crystal & case & method & remark & ⁷¹Ga C_Q [MHz] & EFG asymmetry parameter η \\
\hline
amorphous InGaZnO4 of low density (5.24 g/cm³) & Ga atom (bonded to 4 O; 2.87 Å from the defect) at interstitial H (charge -1; as a hydroxyl; nearest metals Ga at 2.5 Å, In at 2.6 Å, In at 2.9 Å, Ga at 2.9 Å and In at 3.0 Å) & r2SCAN & such values missed their lab check; a learned potential made the glass; metals trap two of the electrons, and in HSE06 such forms are almost never as stable as charge +1; includes a lasting rearrangement of the glass & 8.6 & 0.62 \\